Task: estimate the MACE-MPA-0 (machine-learned potential) result for Zn2Sc2O5 in #194 ((11-20) biaxial strain, ε = -2.25%).
Answer: elastic strain energy 7.476 meV per atom and mean in-plane stress σ∥ (positive = tensile) -4.234 GPa

Task: estimate the PET-MAD-S 1.6 (machine-learned potential) result for GeSi7 in #38 (under biaxial strain of +1% in the (100) plane, other dimensions fixed).
Answer: elastic strain energy 2.649 meV per atom and mean in-plane stress σ∥ (positive = tensile) 2.018 GPa

Q: What does GGA-PBEsol give for Sn2Ge3Se2Te3 in Cm (-3% biaxial strain in the (001) plane)?
A: The elastic strain energy is 12.29 meV per atom and the mean in-plane stress σ∥ (positive = tensile) is -2.072 GPa.

Task: estimate the GGA-PBE result for Ge2SiN4 in I-42d (+1% biaxial strain in the (001) plane).
Answer: elastic strain energy 1.880 meV per atom and mean in-plane stress σ∥ (positive = tensile) 2.823 GPa

Task: estimate the MACE-MPA-0 (machine-learned potential) result for GePb3C3Sn in #25 (-2.25% [100] uniaxial strain).
Answer: elastic strain energy 2.869 meV per atom and uniaxial stress (+ tensile, − compressive) -1.921 GPa

Task: estimate the GGA-PBEsol result for HfZr2TiO8 in Cm (-3.6% uniaxial strain along [100]).
Answer: elastic strain energy 5.749 meV per atom and uniaxial stress (+ tensile, − compressive) -3.680 GPa

Q: What does GGA-PBE give for NaMgSb in #129 ((001) biaxial strain, ε = -1.2%)?
A: The elastic strain energy is 1.762 meV per atom and the mean in-plane stress σ∥ (positive = tensile) is -0.757 GPa.

Q: What does Stillinger-Weber (force field) give for Zn2SeTe in #156 (under biaxial strain of +1.5% in the (11-20) plane, other dimensions fixed)?
A: The elastic strain energy is 5.940 meV per atom and the mean in-plane stress σ∥ (positive = tensile) is 2.395 GPa.